DFT results

## amorphous phase of InGaZnO4 (270 K/ps quench), O atom (bonded to 1 In, 1 Ga and 2 Zn; 3.80 Å from the defect) at interstitial H (charge -1; as a hydroxyl; nearest metals Ga at 2.6 Å, Zn at 2.6 Å, Ga at 2.7 Å, Zn at 2.7 Å and In at 3.0 Å)
LAK on r2SCAN geometries results
remark: such values missed their lab check; a learned potential made the glass; it may ionize in a larger cell; metals trap two of the electrons, and in HSE06 such forms are almost never as stable as charge +1; includes a lasting rearrangement of the glass
quadrupole coupling C_Q of ¹⁷O: 3.43 MHz

## SiF2 adsorbed on amorphous SiO2 with 4.1 OH per nm², coverage 0.69 per nm², intact
RPBE-D3//r2SCAN+rVV10 results
remark: the same calculation in r2SCAN+rVV10 missed its lab check; one small patch, and a learned potential made the glass; the surface is metastable, as it has a lower form; at best metastable, as a reacted form is lower in r2SCAN+rVV10
adsorption energy (negative if bound): -0.56 eV